PBEsol gives the (11-20) surface of SnSi3 (P3m1) (8.0 Å film, hydrogen-capped) an ionization potential of 4.75 eV. PBE gives a (11-20) film of In2GaAs3 (about 11 Å thick ({110} on the underlying cubic axes), with P for the outermost As) an ionization potential of 4.99 eV. optB86b-vdW predicts that a (11$\bar{2}$0)-oriented surface of AlAs$_{2}$Sc (R$\bar{3}$m, no. 166) (3.8 Å film) has an ionization potential of 4.98 eV. PBE0@PBE predicts that a (100)-oriented surface of Pb$_{5}$Se$_{3}$Te$_{2}$ (C2/m, no. 12) (6.4 Å film) has an ionization potential of 5.44 eV. r2SCAN gives the (111) surface of Li3As (Pm-3m) (6.8 Å film) an ionization potential of 3.83 eV. LDA gives a (110) slab of O$_{2}$Si (about 12 Å thick, with Se for the outermost O) an ionization potential of 6.76 eV. PBE gives a two-dimensional structure of Mo$_{2}$S$_{5}$Se$_{3}$W$_{2}$ (Cm, no. 8) (2 layers) (remark: doubtful) an ionization potential of 4.89 eV. LDA gives a (11$\bar{2}$0)-oriented surface of HgSe$_{2}$Zn (R3m, no. 160) (8.3 Å film) an ionization potential of 5.58 eV. HSE06 predicts that the (110) surface of zinc-blende AlAs (F-43m) (12.2 Å film) has an ionization potential of 5.80 eV. Experiment gives AlAs (F-43m) an ionisation energy of 6 eV. HSE06@PBE predicts that a (111)-oriented surface of Si-I (15.8 Å film, hydrogen-capped) has an ionization potential of 5.07 eV. r2SCAN predicts that a (010)-oriented surface of BaS$_{2}$Sn (P2$_{1}$/c, no. 14) (18.0 Å film) has an ionization potential of 3.80 eV. LDA predicts that a two-dimensional structure of Ga$_{2}$SeTe (Cm, no. 8) (2 layers) (remark: doubtful) has an ionization potential of 5.25 eV. r²SCAN+D3(BJ) predicts that a two-dimensional structure of Ga$_{5}$InS$_{2}$Se$_{4}$ (Cm, no. 8) (2 layers) (remark: doubtful) has an ionization potential of 5.84 eV. PBE gives a (11$\bar{2}$0)-oriented surface of Bi$_{2}$CaMg$_{2}$ (P$\bar{3}$m1, no. 164) (4.7 Å film) an ionization potential of 4.33 eV. LDA gives a sheet of PbI2 (Cmce) (2 layers) an ionization potential of 6.44 eV. HSE06@PBE predicts that a two-dimensional structure of SSeSn (P2/m, no. 10) (2 layers) has an ionization potential of 6.56 eV.